DFT results

r2SCAN meta-GGA run on TiPtS3Se in P3m1 (remark: doubtful: it includes the strain energy of another functional's geometry) finished: E_form = -0.61 eV/atom
PET-OMat-S (machine-learned potential) run on ordered In0.75Al0.25As0.5Sb0.5 in P3m1, No. 156 finished: lowest zone-center optical phonon frequency (negative if imaginary) = 24.23 cm-1, average lattice thermal conductivity at 300 K = 5.351 W m⁻¹ K⁻¹, κph(300 K) perpendicular to the c axis = 6.092 W m⁻¹ K⁻¹, lattice contribution to the c-axis thermal conductivity at 300 K = 3.868 W m⁻¹ K⁻¹, average κL at 300 K (isotopically pure) = 5.362 W m⁻¹ K⁻¹
r²SCAN+D3(BJ) run on Ga3TeSe2 in Cm, No. 8, +0.5% biaxial strain in the (001) plane finished: V/N = 26.9 Å³ per atom
HSE06 hybrid DFT run on Ti6PtAs2 in P-62m, No. 189 finished: E_form = -0.88 eV/atom
HISS+SOC run on dolomite-type SrMgC2O6, +2% biaxial strain in the (0001) plane finished: computed energy gap = 8.10 eV
PET-MAD-S 1.6 (machine-learned potential) run on AlBP2 in P-4m2, No. 115, -1% uniaxial strain along [110] finished: V/N = 15.7 Å³ per atom
PET-OMat-S (machine-learned potential) run on TiAlN2 in I41/amd, No. 141 finished: compression modulus = 244 GPa
HSE06+BSE run on ordered LiTa0.5Nb0.5O3 in Amm2, No. 38, +0.5% biaxial strain in the (001) plane finished: Eb^exc of the direct-exciton ground state = 1.622 eV, E_opt (first bright exciton) = 3.826 eV, real part of the complex refractive index at 589 nm with excitonic effects = 1.957
r²SCAN+D3(BJ)-ATM run on Mg2Ta2O7 in Fd-3m, No. 227 finished: CBM effective mass = 0.53 m₀
MACE-MPA-0 (machine-learned potential) run on Sc3GaO in Pm-3m, No. 221 (remark: without LO-TO splitting) finished: highest Γ-point phonon frequency = 433 cm-1
SevenNet-0 (machine-learned potential) run on K2AgAs in Cmcm, No. 63 finished: E_form = -0.43 eV/atom
DFT (PBEsol) run on ordered ZrNbSi0.25Ge0.75 in I4mm, No. 107 (remark: without LO-TO splitting) finished: highest Γ-point phonon frequency = 351 cm-1
r2SCAN meta-GGA run on Sr2CoAuP in P4/mmm finished: D_calc = 5.635 g/cm3, nearest-neighbor distance averaged over all atoms = 2.677 Å, a-axis lattice constant = 5.799 Å, cell length c = 4.049 Å, average distance from the P site to its 2 nearest neighbors = 2.024 Å
HISS+SOC run on SrCaMg2 in C2/m finished: V/N = 34.9 Å³ per atom
r2SCAN meta-GGA run on Ag4NiAu in P4/mmm, on the lattice of Rh4NiAu finished: lowest zone-center optical phonon frequency (negative if imaginary) = 70.94 cm-1
r²SCAN+rVV10 run on Pb2S3 in R-3m (remark: without LO-TO splitting) finished: highest Γ-point phonon frequency = 237 cm-1
r²SCAN+D3(BJ) run on LiLa2AuO2Te2 in P-4m2, No. 115, +0.75% biaxial strain in the (001) plane finished: lowest zone-center optical phonon frequency (negative if imaginary) = 33.13 cm-1, one-third of the trace of the high-frequency dielectric tensor = 7.681, directionally averaged long-wavelength refractive index = 2.772
r²SCAN+SOC run on Cs2PbI4 in C2/m, No. 12 finished: CBM effective mass = 0.59 m₀
DFT-LDA run on HfTa3Si2 in Fmm2, No. 42 (remark: doubtful: it includes the strain energy of another functional's geometry) finished: E_form = -0.62 eV/atom
HSE06+BSE run on BaAl2Si2O8 in P-3 finished: Eb^exc of the direct-exciton ground state = 1.044 eV, E_opt (first bright exciton) = 5.834 eV, real part of the complex refractive index at 589 nm with excitonic effects = 1.665; vs lab value: BaAl2Si2O8 (celsian, C2/c): refractive index 1.59 (at 589 nm, mean over optical directions)
r2SCAN meta-GGA run on ordered Hg0.75Zn0.25Se0.25Te0.75 in R3m, No. 160 finished: E_form = -0.28 eV/atom
r2SCAN meta-GGA run on Ba2SrPbSe4 in P2/m, No. 10, +1.5% biaxial strain in the (001) plane finished: E_strained − E_unstrained = 3.039 meV atom⁻¹, direction-averaged in-plane stress σip (positive for tension) = 0.961 GPa
HSE06 hybrid DFT run on Sc3Ag2Zn in P4/mmm, No. 123 finished: DOS near EF (about ±0.2 eV) = 0.520 states/eV per atom, VRH shear modulus G = 40.56 GPa, aggregate Young's modulus Y (VRH) = 104.5 GPa, elastic stiffness constant C11 = 116.8 GPa, elastic stiffness constant C12 = 64.12 GPa, elastic stiffness constant C13 = 68.05 GPa
HLE16 run on In5AlP5As in P3m1 finished: computed lowest direct bandgap = 0.996 eV